Computed values

[HSE06@PBE] BiSbTe3, sheet: calculated smallest direct gap = 1.441 eV
[rev-vdW-DF2] WMo3S8 [Imm2]: calculated smallest direct gap = 1.510 eV
[PBE0@PBE] Na3WN3 [Cc], +1% (010) biaxial strain: calculated smallest direct gap = 3.490 eV
[HSE06@PBE] CdHg5Te6 [C2], +1% biaxial strain in the (001) plane: calculated smallest direct gap = 1.180 eV